Co1 Cu3 Ni4 (P3m1), (11-20) facet, thickness t = 6.2 Å; HSE06 (remark: doubtful: it includes the strain energy of another functional's geometry); surface energy: 1.61 J m-2
Co3 Cu3 Ta2 (Cm), (010) facet, thickness t = 5.4 Å; PBEsol; surface energy: 2.86 J m-2
C1 Nb1 Ti1 (R3m), (11-20) facet, thickness t = 4.6 Å; SevenNet-l3i5 (machine-learned potential); surface energy: 2.58 J m-2
Ba1 Cu1 Ge1 Sr1 (R3m), (11-20) facet, thickness t = 6.5 Å; PET-OMAD-S (machine-learned potential); surface energy: 0.56 J m-2
Ge1 Sm1 Ti1 (I4/mmm), (100) facet, thickness t = 6.0 Å; PET-OMat-S (machine-learned potential); surface energy: 1.27 J m-2
Mo1 W6 (Fmmm), (001) facet, thickness t = 15.6 Å; HSE06 (remark: doubtful: it includes the strain energy of another functional's geometry); surface energy: 3.87 J m-2
C1 Ga1 Hf2 (R-3m), (11-20) facet, thickness t = 6.5 Å; rev-vdW-DF2 (remark: doubtful: it includes the strain energy of another functional's geometry); surface energy: 2.67 J m-2
Al6 Au2 Pd1 (Immm), (100) facet, thickness t = 6.3 Å; PBEsol; surface energy: 1.36 J m-2
Fe1 Ni1 Pd1 Pt1 (I-4m2), (100) facet, thickness t = 7.6 Å; PBEsol; surface energy: 2.31 J m-2
Au2 Rh1 Sc1 (I4/mmm), (100) facet, thickness t = 7.8 Å; PBEsol; surface energy: 1.88 J m-2
Al3 Pd1 Sr1 (I4mm), (100) facet, thickness t = 13.0 Å; optB88-vdW (remark: doubtful: it includes the strain energy of another functional's geometry); surface energy: 1.10 J m-2
Ge1 Ni1 Zr4 (I422), (100) facet, thickness t = 13.0 Å; PET-OMat-S (machine-learned potential); surface energy: 1.78 J m-2
Cd1 In4 P4 Se1 (R3m), (11-20) facet, thickness t = 4.2 Å; PET-OMat-S (machine-learned potential); surface energy: 0.41 J m-2
Ag6 Cu1 (R-3), (11-20) facet, thickness t = 3.7 Å; HSE06 (remark: doubtful: it includes the strain energy of another functional's geometry); surface energy: 0.94 J m-2
N2 S1 Te2 Y4 (C2/m), (010) facet, thickness t = 7.9 Å; r2SCAN; surface energy: 1.01 J m-2
Mo4 Ta5 (I4/mmm), (110) facet, thickness t = 20.4 Å; HSE06 (remark: doubtful: it includes the strain energy of another functional's geometry); surface energy: 2.86 J m-2